First-principles data

At the PBE level, magnesium zinc oxide (MgZn$_5$O$_6$) in P31m (-2.25% biaxial strain in the (0001) plane) shows an ε$_{zz}$ (z normal to the (0001) plane) of 2.056 %. According to PBEsol, ordered InCl$_{0.5}$Br$_{0.5}$ in R$\bar{3}$m (remark: doubtful) has a harmonic mean of the directional hole effective masses of 0.239 mₑ. According to HSEsol, anatase (TiO$_2$) (+2% uniaxial strain along [110]) has a theoretical smallest direct gap of 3.790 eV. In the lab, unstrained TiO2 (anatase, I41/amd) shows a smallest direct gap of 3.5 eV. According to SevenNet-0 (machine-learned potential), W$_2$GeSiO$_8$ in C2/m has a G$_H$ of 76.65 GPa, an isotropic Young's modulus in the Voigt–Reuss–Hill (VRH) scheme of 206.1 GPa, a ν (Hill average) of 0.344, an aggregate compressional wave velocity V$_P$ of 6.407 km/s, a v$_t$ (polycrystal) of 3.122 km/s and a Debye temperature (elastic) of 476.9 K. At the LAK level, SrBF4I in F-43m shows an E$_{form}$ of -2.99 eV per atom. According to PBE, 1H-CaAlSi in P$\bar{6}$m2 (remark: without LO-TO splitting) has a highest phonon wavenumber at q = 0 (without LO–TO splitting) of 446 cm⁻¹. According to PBE+D3(BJ), Hf$_2$Sn$_2$Se$_3$S$_5$ in Cm (+3% shear strain between [010] and [100]) has a strain-induced change in total energy of 2.147 meV per atom and a stress in shear of 0.985 GPa. According to PBE, strontium chromium phosphide (SrCr$_9$P$_5$) in P6$_3$/mmc has a length of lattice vector a of 6.919 Å and a length of lattice vector c of 10.14 Å. At the LDA level, BiSbTe3 in Immm (remark: doubtful: it includes the strain energy of another functional's geometry) shows an E$_{form}$ of 0.00 eV per atom. At the PET-OMAD-S (machine-learned potential) level, ordered Nb$_{0.5}$Ta$_{0.5}$C in R3m shows an E$_{form}$ of -0.01 eV per atom. According to SevenNet-l3i5 (machine-learned potential), Y2GeSiO7 in Cm (remark: without LO-TO splitting) has a highest phonon wavenumber at q = 0 (without LO–TO splitting) of 981 cm⁻¹. At the PET-MAD-S 1.6 (machine-learned potential) level, AgAuCuSn in P3m1 shows an elastic stiffness coefficient c$_{44}$ of 3.86 GPa, a ν (Hill average) of 0.482, an aggregate compressional wave velocity V$_P$ of 3.008 km/s, a v$_t$ (polycrystal) of 0.557 km/s and a Debye temperature (elastic) of 72.30 K. At the PBE level, Fe2CoNi in P4/mmm shows an E$_{form}$ of 0.00 eV per atom. At the optB88-vdW level, Re$_2$AuGa intermetallic in P4/mmm shows a DOS within ~0.2 eV of E$_F$ of 0.785 states/eV per atom and a Fermi-surface average of v$_F$ of 4.592 10⁵ m/s. At the PBEsol level, CoAg in R-3m (+2.25% uniaxial strain along [0001], other dimensions held) shows an average nearest-neighbor distance of 2.670 Å, a shortest center-to-vertex distance in the Ag coordination polyhedron of 2.670 Å and a maximum first-shell bond length around silver of 2.744 Å. At the r2SCAN level, Mg$_2$NF in P$\bar{3}$m1 shows a theoretical smallest direct gap of 0.749 eV. According to PBE, Mn in Im-3m (at 3 GPa) has a net magnetization of 0.78 μB/atom. According to PBE, CaPbPt3O8 in R3m has a density of 8.575 g/cm3, an average nearest-neighbor distance of 2.099 Å, a length of lattice vector a of 6.351 Å, a length of lattice vector c of 15.97 Å and an average Pb-site bond length (6 nearest neighbors) of 2.497 Å. According to WC, indium scandium oxide (InScO$_3$) in P3m1 has an E$_{form}$ of -2.51 eV per atom. According to r2SCAN, molybdenum hafnium carbide (MoHfC$_2$) in P$\bar{3}$m1 has an E$_{form}$ of -0.23 eV per atom. According to PBE, lead iron zirconium oxide (PbFe$_2$ZrO$_6$) in R3 has a density of 6.840 g/cm3, an average nearest-neighbor distance of 2.029 Å, a length of lattice vector a of 5.456 Å, a length of lattice vector c of 14.30 Å and an average Zr-site bond length (6 nearest neighbors) of 2.133 Å. At the r2SCAN level, InBr in Cmcm (at 3 GPa) shows a maximum first-shell bond length around bromine of 3.176 Å and a ΔV/V$_0$ of -11.32 %. At the PBEsol level, a freestanding sheet of zirconium selenide (ZrSe$_2$) shows a theoretical smallest direct gap of 1.057 eV. At the r2SCAN level, titanium vanadium niobium oxide (TiV$_2$NbO$_8$) in Cmmm (+2.4% biaxial strain in the (100) plane) (remark: doubtful) shows a strain-induced change in total energy of 21.51 meV per atom. At the PBE+D3(BJ) level, titanium sulfide (TiS$_2$) in P$\bar{3}$m1 (+1.2% biaxial strain in the (0001) plane) shows a Fermi-surface average of v$_F$ of 3.075 10⁵ m/s, a strain-induced change in total energy of 2.302 meV per atom and an average of the two in-plane principal stresses (tension taken as positive) of 1.945 GPa. According to PBEsol, Mg$_6$LuSc intermetallic in P$\bar{6}$m2 (+3.6% shear strain between [11-20] and [0001]) has an average nearest-neighbor distance of 3.099 Å, a shortest center-to-vertex distance in the Mg coordination polyhedron of 3.087 Å and a maximum first-shell bond length around magnesium of 3.261 Å. According to MEAM (force field), Fe$_4$Co$_3$Ni intermetallic in Cmmm has a G$_H$ of 70.24 GPa, an isotropic Young's modulus in the Voigt–Reuss–Hill (VRH) scheme of 189.3 GPa, a ν (Hill average) of 0.348, an aggregate compressional wave velocity V$_P$ of 6.056 km/s, a v$_t$ (polycrystal) of 2.925 km/s and a Debye temperature (elastic) of 432.4 K. At the rev-vdW-DF2 level, cadmium tin oxide (CdSnO$_2$) in P4mm (at 4.5 GPa) (remark: doubtful: the gap is so narrow that the bands may be inverted) shows an electron effective mass m* of 0.35 mₑ. At the rVV10 level, titanium molybdenum tantalum telluride (TiMo$_2$TaTe$_8$) in Pmm2 shows an E$_{form}$ of -0.26 eV per atom. At the r2SCAN level, Ba$_3$Sn$_2$ intermetallic in P4$_3$2$_1$2 (-1% uniaxial strain along [001]) (remark: doubtful: the k-points may have missed a band edge, or a crossing of bands) shows an electron effective mass m* of 1.21 mₑ. According to RPBE, V$_3$Mn$_3$Sn$_2$ intermetallic in P$\bar{6}$m2 (+1.6% biaxial strain in the (0001) plane) has a DOS within ~0.2 eV of E$_F$ of 1.202 states/eV per atom and a largest on-site spin moment of 0.035 Bohr magnetons. At the PBEsol level, B2 CuZn shows a DOS within ~0.2 eV of E$_F$ of 0.254 states/eV per atom and a Fermi-surface average of v$_F$ of 12.75 10⁵ m/s.